First-principles data

## Ti3GeC2 (space group P63/mmc)
GGA-PBEsol results
room-temperature resistivity: 15.3 μΩ·cm
experimental value: resistivity = 28 μΩ cm (MAX phase, 300 K, residual resistivity ratio 5.6)

## niobium gallium carbide Nb₆GaC₄ (space group Cmcm)
GGA-PBEsol results
room-temperature resistivity: 49.3 μΩ·cm

## Y2Pd2Al (space group Immm)
r²SCAN results
room-temperature resistivity: 28.3 μΩ·cm

## C16 Zr2Ni (space group I4/mcm)
GGA-PBEsol results
room-temperature resistivity: 68.4 μΩ·cm